Simulation summary

surface decomposition of SiH3F* to SiH2F* + H* on the Si termination of TaSi2(10-12) by harmonic transition-state theory on r2SCAN+rVV10//rev-vdW-DF2 (remark: the same calculation in rev-vdW-DF2 missed its lab check on barriers) -> log10 of the forward rate constant in s⁻¹ (200 °C) 12.7, log10 of the forward rate constant in s⁻¹ (300 °C) 12.8, log10 of the forward rate constant in s⁻¹ (400 °C) 12.9, log10 of the backward rate constant in s⁻¹ (300 °C, per site at unit coverages) 9.7, log10 of the reaction probability per collision from the gas (300 °C) 0.0
L10 PtZn, r2SCAN structure by PBEsol + Boltzmann transport with a constant mean free path (remark: the same calculation in r2SCAN missed its lab check) -> ordinary weak-field Hall coefficient at 295 K (negative if electron-like) (field along a) -0.123 ×10⁻¹⁰ m³/C, ordinary weak-field Hall coefficient at 295 K (negative if electron-like) (field along c) 3.77 ×10⁻¹⁰ m³/C, ordinary weak-field Hall coefficient at 295 K (negative if electron-like) (averaged over directions) 1.17 ×10⁻¹⁰ m³/C
Si-terminated NiSi2(111) surface with one Si atom at 3.0 Å depth replaced by B by rev-vdW-DF2 (remark: this method missed its lab check on pure metals) -> substitution energy (B taken from gaseous BH3 minus 3/2 H2, Si returned to solid Si) 0.45 eV, segregation energy (from the like site 4.6 Å deep, negative if this site is favored) 0.02 eV
decomposition of chemisorbed or physisorbed CH3N(CH3)CHCH2 to surface-bound CH3N(CH3)CCH2 and H on Al/Ni-terminated NiAl(110) by harmonic transition-state theory on RPBE//rev-vdW-DF2 -> log10 of the backward rate constant in s⁻¹ (300 °C, per site at unit coverages) 6.2, log10 of the reaction probability per collision from the gas (300 °C) -16.8
MFM capacitor at 0 V (ferroelectric: Pca21 ZrO2 (111), both electrodes: Ir (111)), 6 cation planes thick, fcc Ir strained to fit the film, abrupt single-domain model, polarization counted from cubic fluorite by PBEsol on r2SCAN+rVV10 geometries (remark: not checked against measurements) -> out-of-plane electric field in the film (negative if it opposes the polarization) 1.2 MV/cm
glassy Si2N2O, one Kr atom by r2SCAN+rVV10 (remark: not checked against measurements; a learned potential made the glass; in some cells counted from a lower form of the glass) -> barrier to diffusion (highest point of the easiest path through the glass, relative to the lowest site, median over 5 cells) 5.62 eV, barrier to diffusion with zero-point energy (highest point of the easiest path through the glass, relative to the lowest site, median over 5 cells) 5.63 eV
cluster of 6 Pt atoms on freestanding single-layer MoS2 with one S vacancy per 16 top-layer S sites, lowest form found, unreacted with the surface by DFT (PBEsol) (remark: the same calculation in r2SCAN+rVV10 missed its lab check; each separated part has a vacancy of its own) -> binding energy per atom against isolated adatoms (positive if bound) -1.10 eV, energy to detach one atom as an isolated adatom -0.97 eV, energy to split into adsorbed clusters of 4 and 2 atoms -0.16 eV, energy to split into adsorbed clusters of 3 and 3 atoms -0.43 eV
MoSi2(10-11) surface reaction SiBr2I* → SiBr2* + I* (hexagonal crystal structure, Si-terminated slab) by r2SCAN+rVV10//rev-vdW-DF2 (remark: the same calculation in rev-vdW-DF2 missed its lab check; the surface itself rearranges) -> activation barrier from the adsorbed reactant 0.12 eV
non-crystalline In2O3, O atom (bonded to 3 In; 1.64 Å from the defect) at interstitial H (charge +1; as a hydroxyl; nearest metals In at 2.5 Å, In at 2.5 Å, In at 2.7 Å, In at 2.8 Å and In at 2.9 Å) by r2SCAN meta-GGA (remark: such values missed their lab check; a learned potential made the glass) -> quadrupole coupling C_Q of ¹⁷O 3.72 MHz, field-gradient asymmetry η 0.68
short-circuited Pt/PbTiO3/Pt heterostructure (tetragonal P4mm film, all layers (001)-oriented), 17 cation planes thick, ending in TiO2, fcc Pt strained to fit the film, abrupt single-domain model, with Nb in place of all the outermost cations at its top interface, polarized toward the top interface by LDA on r2SCAN+rVV10 geometries (remark: not checked against measurements) -> out-of-plane electric field in the film (negative if it opposes the polarization) -0.6 MV/cm
gas-phase reaction Mg(NEt2)2 → Mg(NHEt)(NEt2) + C2H4 by ωB97M-V//PBE0-D3(BJ) (remark: not checked against measurements) -> reaction enthalpy at 298 K 83.8 kJ/mol, Gibbs energy of reaction at 298 K and 1 bar 31 kJ/mol, Gibbs energy of reaction at 500 K and 1 bar -6 kJ/mol, Gibbs energy of reaction at 700 K and 1 bar -43 kJ/mol
gas-phase reaction Ru(EtCp)Et(CO)2 + H2 → Ru(EtCp)H(CO)2 + C2H6 by r2SCAN-D4//PBE0-D3(BJ) (remark: not checked against measurements; oxidative addition wasn't searched) -> activation enthalpy at 298 K (one step, from separated reactants) 175.0 kJ/mol
the gas-phase reaction [In(OtBu)]2 → 2 In(OtBu) by a collision-limit estimate on CCSD(T)//PBE0-D3(BJ) (remark: not checked against measurements) -> log10 of an upper bound on the high-pressure rate constant in s⁻¹ (200 °C) 3.3, log10 of an upper bound on the high-pressure rate constant in s⁻¹ (300 °C) 6.2, log10 of an upper bound on the high-pressure rate constant in s⁻¹ (400 °C) 8.2
the gas-phase ion-pair formation e⁻ + GaO(OH) → Ga(OH)⁺ + O⁻ + e⁻ by PBE0-D3(BJ)//ωB97X-D3(BJ) (remark: not checked against measurements) -> thermochemical threshold energy at 0 K 11.22 eV
K–Hf pair (neutral atoms, isolated), lowest electronic state found, relative to the separate atoms by scalar-relativistic Hartree-Fock (remark: not checked against measurements; lacks spin-orbit coupling, which matters here) -> interaction energy (1.6 Å apart) 18.17 eV, interaction energy (1.8 Å apart) 9.717 eV, interaction energy (2 Å apart) 5.437 eV, interaction energy (2.2 Å apart) 3.201 eV, interaction energy (2.4 Å apart) 1.968 eV, interaction energy (2.6 Å apart) 1.230 eV
single O2 molecule in an interstitial position in amorphous 1:2 Ga-Zn oxide, at a site beside a void where it rests at charge 0 as a triplet O2 molecule, with O bonded to no metal, and O bonded to no metal by HSE06 (relaxed in HSE06) (remark: a learned potential made the glass; not checked against measurements, and a related check on crystals missed; one site in one model) -> effective correlation energy U -0.13 eV